Simulation summary

formula; symmetry; method; result
orthorhombic zinc tin nitride; Pna2₁; r2SCAN; "ρ 6.54 g/cm^3; energy relative to the most stable decomposition products -71 meV atom⁻¹; cohesive energy of the solid 3.67 eV atom⁻¹"
CsZnF₃ (cesium trifluorozincate); P6₃/mmc; r2SCAN; "ρ 5.43 g/cm^3; energy relative to the most stable decomposition products 9 meV atom⁻¹; cohesive energy of the solid 3.74 eV atom⁻¹"
AuVO₃; Pm3̄m; r2SCAN; "ρ 9.14 g/cm^3; energy relative to the most stable decomposition products 472 meV atom⁻¹; cohesive energy of the solid 4.61 eV atom⁻¹; N(EF) 0.22 per eV per atom"
ScVC2; P-6m2; r2SCAN; "ρ 4.67 g/cm^3; energy relative to the most stable decomposition products 18 meV atom⁻¹; cohesive energy of the solid 6.61 eV atom⁻¹; N(EF) 0.37 per eV per atom"
NaCoO₂ (sodium cobalt oxide); P6₃mc; r²SCAN+U; "ρ 5.04 g/cm^3; energy relative to the most stable decomposition products 24 meV atom⁻¹"
PdHgAs; I4/mmm; PBEsol; "ρ 11.14 g/cm^3; energy relative to the most stable decomposition products 102 meV atom⁻¹; N(EF) 0.32 per eV per atom"
HfZrCl8; P2; r²SCAN+rVV10; "ρ 3.40 g/cm^3; energy relative to the most stable decomposition products 0 meV atom⁻¹; cohesive energy of the solid 4.48 eV atom⁻¹"
V₃Cr₃GaGe; Ia3̄; r2SCAN; "ρ 7.00 g/cm^3; energy relative to the most stable decomposition products 63 meV atom⁻¹; cohesive energy of the solid 4.07 eV atom⁻¹; N(EF) 0.36 per eV per atom"
MgInSb; P4/nmm; r²SCAN+rVV10; "ρ 5.37 g/cm^3; energy relative to the most stable decomposition products 104 meV atom⁻¹; cohesive energy of the solid 2.63 eV atom⁻¹; N(EF) 0.03 per eV per atom"
HgCd3Ga4As4S4; Pm; r²SCAN+rVV10; "ρ 5.46 g/cm^3; energy relative to the most stable decomposition products 30 meV atom⁻¹; cohesive energy of the solid 3.13 eV atom⁻¹"
Sn₂GeOsS₄; P1; r2SCAN; "ρ 6.03 g/cm^3; cohesive energy of the solid 4.17 eV atom⁻¹"
skutterudite Sn3Ir2Te3; R-3; r2SCAN; "ρ 8.97 g/cm^3; energy relative to the most stable decomposition products -87 meV atom⁻¹; cohesive energy of the solid 4.31 eV atom⁻¹"
Sc9Ta3Mo8Ge4Si12; Pm; r2SCAN; "ρ 6.65 g/cm^3; energy relative to the most stable decomposition products 53 meV atom⁻¹; cohesive energy of the solid 5.62 eV atom⁻¹; N(EF) 0.36 per eV per atom"
BaY3Te4; P63mc; r²SCAN+rVV10; "ρ 5.95 g/cm^3; energy relative to the most stable decomposition products 29 meV atom⁻¹; cohesive energy of the solid 4.82 eV atom⁻¹; N(EF) 0.51 per eV per atom"
NiFeO3; R-3; r2SCAN; "ρ 5.72 g/cm^3; cohesive energy of the solid 4.91 eV atom⁻¹; N(EF) 0.29 per eV per atom"
BaCo(SO₄)₂; P4/ncc; r²SCAN+U; "ρ 3.95 g/cm^3; energy relative to the most stable decomposition products 42 meV atom⁻¹"